Crystal	Space group	System	Theory	Remark	ε(0)	experiment
ScRbTe₂	R3̄m	-	PBEsol	doubtful	16.1	-
InCdRbF₆	P312	-	PBEsol	-	5.4	-
BiTaLi₂O₆	R3	+1.5% biaxial strain in the (0001) plane	PBEsol	-	33.8	-
PtCa₃O₄	I4/mmm	-	PBEsol	-	43.1	-
Al₂Te₃Se₂	Cm	-	LDA	-	22.9	-
ThAg₂Rb₂O₄	C2/m	-	PBEsol	-	10.5	-
AlSb	F4̄3m	+0.75% biaxial strain in the (110) plane	r2SCAN	-	11.6	unstrained AlSb (zincblende, F-43m): static permittivity 11
ZnCa₂O₂ClBr	I4mm	on the lattice of Sr2ZnO2ClBr	PBEsol	-	25.7	-
TeO2	Fdd2	-	PBEsol	doubtful: it relaxed to a cell whose proportions differ from the given one's by over 8%	18.8	TeO2 (P41212): static permittivity 23.4 (single crystal, 298 K)
AlInCdTe₄	I4̄	-	PBEsol	doubtful	12.1	-
baddeleyite-type TiO₂	-	+4.5% shear strain between [100] and [010]	r2SCAN	-	26.5	unstrained TiO2 (rutile, P42/mnm): static permittivity 104 (ceramic, at microwave frequency)
CdAl4As4S	R3m	+1% biaxial strain in the (10-10) plane, other dimensions held	PBEsol	doubtful	11.6	-